1. InGaZnO₄ in a low-density amorphous state at 5.53 g/cm³, H atom (neighbours Zn at 1.75 Å (which has 2 O), Zn at 1.77 Å (3 O); nearest O at 2.61 and 2.91 Å) at an O vacancy holding two H (charge +1; as two H on metals; the missing O was bonded to 1 Ga and 2 Zn; nearest metals Zn at 1.8 Å, Ga at 2.2 Å, Zn at 2.5 Å, Zn at 3.3 Å and Ga at 3.7 Å): LAK on r²SCAN geometries (remark: a learned potential made the glass; the structure isn't a minimum in HSE06; this form is never the stable one in HSE06) spin-up minus spin-down s-electron count in the atomic PAW sphere 0.112 electrons